According to B3LYP-D4/C-PCM, the third TS for oxidizing the In-As bond of the In(OH)$_{2}$(H$_{2}$O)-AsH$_{2}$ model of InAs with H$_{2}$O$_{2}$ in aqueous solution (1 further explicit water, etchant at 1 mol/L, multistep oxidation; at this point: In-As breaks) has a In-As distance (bond to the leaving group) of 3.248 Å and a magnitude of the imaginary frequency of 50 cm-1. At the B3LYP-D4/C-PCM level, transition state 2 of the In(OH)$_{2}$(H$_{2}$O)-AsH$_{2}$ + OH⁻ reaction in aqueous solution (In–As scission, cluster model of InAs) (4 further explicit waters, etchant at 1 mol/L, hydrolysis; at this point: H transfer) shows a In-As distance (bond to the leaving group) of 4.072 Å and a magnitude of the imaginary frequency of 1255 cm-1.